Simulation summary

compound; space group; system; functional; result
ordered WGe0.5Si1.5; C2; -; SG4; density of states N(E) averaged over approximately EF ± 0.2 eV 0.357 states/eV per atom
Zr2S2SeTe; P3m1; -; rVV10; "density of states N(E) averaged over approximately EF ± 0.2 eV 0.235 states/eV per atom; Voigt–Reuss–Hill shear modulus 20.11 GPa; isotropic Young's modulus in the Voigt–Reuss–Hill (VRH) scheme 50.51 GPa; c11 99.36 GPa; c12 24.06 GPa; c13 13.19 GPa"
TiP-type ZrAs; P63/mmc; +1.8% shear strain between [11-20] and [0001]; r2SCAN meta-GGA; "density of states N(E) averaged over approximately EF ± 0.2 eV 0.324 states/eV per atom; strain-induced change in total energy 2.356 meV per atom; shearing stress (τ) 2.046 GPa"
Co2NbSi2; I4/mmm; +1.6% biaxial strain in the (100) plane; r2SCAN meta-GGA; "density of states N(E) averaged over approximately EF ± 0.2 eV 0.456 states/eV per atom; strain-induced change in total energy 7.793 meV per atom; mean in-plane normal stress in the tension-positive convention 6.055 GPa"